Computed values

Ga1 Ge2 S5 Sb1 [P3m1] by LDA (remark: without LO-TO splitting) → highest-frequency Γ mode without LO–TO splitting 308 cm^-1
yttrium nitride [Fm$\bar{3}$m], on the lattice of InN by RPBE (remark: without LO-TO splitting) → highest-frequency Γ mode without LO–TO splitting 251 cm^-1
barium lead zirconium oxide BaPbZr$_2$O$_6$ [Pmm2] by PW91 (remark: without LO-TO splitting) → highest-frequency Γ mode without LO–TO splitting 703 cm^-1
Ge1 Pb1 Sn2 [P$\bar{4}$m2] by r2SCAN (remark: without LO-TO splitting) → highest-frequency Γ mode without LO–TO splitting 199 cm^-1